Q: What does DD-PBE0 on HSE06 geometries give for S on O's site next to Sr on Hf's site in monoclinic HfO2 [P21/c] (charge -1, spin 1/2, on the O site with 3 Hf at a mean 2.08 Å, about C1 symmetry, nucleus: O with 4 Hf at 2.14 to 2.29 Å, 2.91 Å from the atom with the most spin) (remark: this charge is never the stable one)?
A: The isotropic ¹⁷O hyperfine coupling a is -6.18 MHz, the axial ¹⁷O hyperfine coupling b (A∥ = a + 2b) is -2.16 MHz, the quadrupole coupling eQVzz/h of ¹⁷O is -1.02 MHz and the net spin on the atom (in its Voronoi cell) is 0.013 electrons.

Q: What does RPBE//rev-vdW-DF2 give for the reaction Cu(P(CH3)3)Cp(g) + 1/2 O2(g) + NH3(g) → Cu(s) + CpH(g) + P(CH3)3(g) + 1/2 N2(g) + H2O(g) (remark: this method missed its lab check, putting depositions too far uphill)?
A: The electronic reaction energy is -1.92 eV, the reaction free energy with each gas at 1 bar (200 °C) is -2.64 eV, the reaction free energy with each gas at 1 bar (300 °C) is -2.77 eV and the reaction free energy with each gas at 1 bar (400 °C) is -2.89 eV.